First-principles data

At the r²SCAN level, MgNbNi6 [P4/mmm] shows a field gradient Vzz (Mg) of 0.11 ×10²¹ V/m², a field gradient's asymmetry (Mg) of 0.00, a quadrupole coupling size (Mg) of 0.527 MHz, a highest NQR line (Mg) of 0.158 MHz, a field gradient Vzz (Nb) of 0.67 ×10²¹ V/m² and a field gradient's asymmetry (Nb) of 0.00.
According to r²SCAN, Ag7Zn2GaSn2 [Cmmm] has a field gradient Vzz (Zn) of 1.62 ×10²¹ V/m², a field gradient's asymmetry (Zn) of 0.84, a quadrupole coupling size (Zn) of 4.79 MHz, a highest NQR line (Zn) of 1.30 MHz, a field gradient Vzz (Ga) of -1.26 ×10²¹ V/m² and a field gradient's asymmetry (Ga) of 0.16.
At the r2SCAN+U level, Ca$_2$GaMoO$_6$ [P2$_1$/c] shows a field gradient Vzz (Ca) of -2.39 ×10²¹ V/m², a field gradient's asymmetry (Ca) of 0.17, a quadrupole coupling size (Ca) of 2.35 MHz, a highest NQR line (Ca) of 0.503 MHz, a field gradient Vzz (Ga) of 5.22 ×10²¹ V/m² and a field gradient's asymmetry (Ga) of 0.10.
At the r2SCAN+rVV10 level, SrCa$_3$Br$_8$ [R$\bar{3}$m] shows a field gradient Vzz (Sr) of 2.87 ×10²¹ V/m², a field gradient's asymmetry (Sr) of 0.00, a quadrupole coupling size (Sr) of 21.1 MHz, a highest NQR line (Sr) of 3.52 MHz, a field gradient Vzz (Ca) of 1.05 ×10²¹ V/m² and a field gradient's asymmetry (Ca) of 0.27.
At the r²SCAN level, Cr$_2$Rh$_9$Zn [P4/mmm] shows a field gradient Vzz (Cr) of -0.08 ×10²¹ V/m², a field gradient's asymmetry (Cr) of 0.00, a quadrupole coupling size (Cr) of 0.303 MHz, a highest NQR line (Cr) of 0.151 MHz, a field gradient Vzz (Zn) of 0.77 ×10²¹ V/m² and a field gradient's asymmetry (Zn) of 0.00.
According to r2SCAN+rVV10, C$_{17}$H$_{17}$NO$_4$Zn [C2] has a field gradient Vzz (N) of -8.36 ×10²¹ V/m², a field gradient's asymmetry (N) of 0.22, a quadrupole coupling size (N) of 4.13 MHz, a highest NQR line (N) of 3.32 MHz, a field gradient Vzz (Zn) of 4.22 ×10²¹ V/m² and a field gradient's asymmetry (Zn) of 0.49.
At the r2SCAN+U+rVV10 level, TlVCl$_4$ [I4$_1$/amd] shows a field gradient Vzz (Cl) of 8.99 ×10²¹ V/m², a field gradient's asymmetry (Cl) of 0.29, a quadrupole coupling size (Cl) of 17.8 MHz and a highest NQR line (Cl) of 9.01 MHz.
According to r²SCAN, Y$_2$Fe$_3$CoSi$_4$ [P$\bar{4}$m2] has a field gradient Vzz (Y) of -2.87 ×10²¹ V/m², a field gradient's asymmetry (Y) of 0.21, a field gradient Vzz (Co) of -1.22 ×10²¹ V/m², a field gradient's asymmetry (Co) of 0.00, a quadrupole coupling size (Co) of 12.4 MHz and a highest NQR line (Co) of 2.67 MHz.
At the r²SCAN level, CrMnFe [P3m1] shows a field gradient Vzz (Cr) of 0.13 ×10²¹ V/m², a field gradient's asymmetry (Cr) of 0.00, a quadrupole coupling size (Cr) of 0.483 MHz, a highest NQR line (Cr) of 0.241 MHz, a field gradient Vzz (Mn) of -0.63 ×10²¹ V/m² and a field gradient's asymmetry (Mn) of 0.00.
At the r²SCAN level, Y$_3$MgFe$_8$ [R3m] shows a field gradient Vzz (Mg) of -0.01 ×10²¹ V/m².
At the r²SCAN level, HfRh4Zn2In [P4/mmm] shows a field gradient Vzz (Hf) of 0.63 ×10²¹ V/m², a field gradient's asymmetry (Hf) of 0.00, a quadrupole coupling size (Hf) of 51.2 MHz, a highest NQR line (Hf) of 11.0 MHz, a field gradient Vzz (Rh) of -2.82 ×10²¹ V/m² and a field gradient's asymmetry (Rh) of 0.53.
At the r²SCAN level, TaWPd$_6$ [Pmm2] shows a field gradient Vzz (Ta) of 12.4 ×10²¹ V/m², a field gradient's asymmetry (Ta) of 0.15, a quadrupole coupling size (Ta) of 948 MHz, a highest NQR line (Ta) of 203 MHz, a field gradient Vzz (W) of 8.97 ×10²¹ V/m² and a field gradient's asymmetry (W) of 0.53.
According to r²SCAN, Ce$_2$Re$_2$Si$_2$C [C2/m] has a field gradient Vzz (C) of -3.64 ×10²¹ V/m² and a field gradient's asymmetry (C) of 0.39.
According to r²SCAN, Ba$_2$CaB$_{18}$ [P4/mmm] has a field gradient Vzz (Ba) of -0.10 ×10²¹ V/m², a field gradient's asymmetry (Ba) of 0.00, a quadrupole coupling size (Ba) of 0.549 MHz, a highest NQR line (Ba) of 0.274 MHz, a field gradient Vzz (Ca) of -0.07 ×10²¹ V/m² and a field gradient's asymmetry (Ca) of 0.00.
According to r²SCAN, TaMoGaC [P$\bar{3}$m1] has a field gradient Vzz (Ta) of 11.5 ×10²¹ V/m², a field gradient's asymmetry (Ta) of 0.00, a quadrupole coupling size (Ta) of 878 MHz, a highest NQR line (Ta) of 188 MHz, a field gradient Vzz (Mo) of 0.30 ×10²¹ V/m² and a field gradient's asymmetry (Mo) of 0.00.
At the r²SCAN level, BaRhP [P2$_1$3] shows a field gradient Vzz (Ba) of -7.10 ×10²¹ V/m², a field gradient's asymmetry (Ba) of 0.00, a quadrupole coupling size (Ba) of 40.5 MHz, a highest NQR line (Ba) of 20.3 MHz, a field gradient Vzz (Rh) of 7.42 ×10²¹ V/m² and a field gradient's asymmetry (Rh) of 0.00.
At the r2SCAN+rVV10 level, Rb$_2$TcI$_4$Br$_2$ [I4/mmm] shows a field gradient Vzz (Rb) of -0.39 ×10²¹ V/m², a field gradient's asymmetry (Rb) of 0.05, a quadrupole coupling size (Rb) of 1.27 MHz, a highest NQR line (Rb) of 0.635 MHz, a field gradient Vzz (Tc) of -2.64 ×10²¹ V/m² and a field gradient's asymmetry (Tc) of 0.06.
According to r²SCAN, Y$_2$Ni$_2$Si$_2$C [C2/m] has a field gradient Vzz (Y) of 3.82 ×10²¹ V/m², a field gradient's asymmetry (Y) of 0.41, a field gradient Vzz (Ni) of -2.51 ×10²¹ V/m², a field gradient's asymmetry (Ni) of 0.64, a quadrupole coupling size (Ni) of 9.82 MHz and a highest NQR line (Ni) of 5.23 MHz.
According to r²SCAN, Zr$_4$AlN$_2$ [Cmcm] has a field gradient Vzz (Al) of 1.39 ×10²¹ V/m², a field gradient's asymmetry (Al) of 0.02, a quadrupole coupling size (Al) of 4.92 MHz, a highest NQR line (Al) of 1.48 MHz, a field gradient Vzz (N) of -1.02 ×10²¹ V/m² and a field gradient's asymmetry (N) of 0.81.
At the r2SCAN+rVV10 level, silver tetrachloroaluminate [I$\bar{4}$] shows a field gradient Vzz (Cl) of 10.4 ×10²¹ V/m², a field gradient's asymmetry (Cl) of 0.83, a quadrupole coupling size (Cl) of 20.6 MHz and a highest NQR line (Cl) of 11.4 MHz.
According to r2SCAN+U+rVV10, RbLiMnI4 [I-4] has a field gradient Vzz (I) of 21.1 ×10²¹ V/m², a field gradient's asymmetry (I) of 0.06, a quadrupole coupling size (I) of 351 MHz and a highest NQR line (I) of 105 MHz.
At the r2SCAN+U level, Ni$_2$ScTaO$_6$ [R3] shows a field gradient Vzz (Sc) of 1.50 ×10²¹ V/m², a field gradient's asymmetry (Sc) of 0.00, a quadrupole coupling size (Sc) of 8.00 MHz, a highest NQR line (Sc) of 1.71 MHz, a field gradient Vzz (Ta) of 7.74 ×10²¹ V/m² and a field gradient's asymmetry (Ta) of 0.00.
According to r²SCAN, protoamphibole Mg$_7$Si$_8$O$_{22}$F$_2$ has a field gradient Vzz (F) of -2.73 ×10²¹ V/m² and a field gradient's asymmetry (F) of 0.23.
At the r2SCAN+U level, CuSc$_2$(P$_2$O$_7$)$_2$ [P2$_1$/c] shows a field gradient Vzz (Cu) of -11.6 ×10²¹ V/m², a field gradient's asymmetry (Cu) of 0.06, a quadrupole coupling size (Cu) of 61.5 MHz, a highest NQR line (Cu) of 30.8 MHz, a field gradient Vzz (Sc) of -2.12 ×10²¹ V/m² and a field gradient's asymmetry (Sc) of 0.47.